DFT results

Ta-Rh compound Ta<sub>5</sub>Rh [P4/mmm], +2% (001) biaxial strain, out-of-plane dimension fixed by r²SCAN → DOS within ~0.2 eV of E<sub>F</sub> 0.815 states/eV per atom, E<sub>strain</sub> 20.98 meV/atom, average in-plane stress (tensile positive) 9.199 GPa
Mg-La-Pt-Al compound MgLaPt<sub>2</sub>Al<sub>2</sub> [P-3m1] by r²SCAN (remark: without LO-TO splitting) → top zone-centre optical mode 345 cm⁻¹